r²SCAN+rVV10 predicts that the band of the bend of OH bonded to Hf and Ta (mixed with the Ta-O stretch of OH bonded to Ta; bend of OH bonded to Ta; the higher in wavenumber of 2 such; 2 modes per cell) at the reacting site after the step Ta-O-H* + HfCl4 → Ta-O-HfCl3* + HCl (earlier: TaCl5 binds at O-H and loses Cl as HCl, then H2O replaces the grafted group's Cl with OH, releasing HCl (four times)) on SiO2(101) (α-cristobalite, 4.9 single silanols/nm²) (1.6 nm² surface cell) (remark: such values missed their lab check in r2SCAN+rVV10; the product may have lower forms) has a harmonic band position averaged over modes with intensities as weights of 789 1/cm.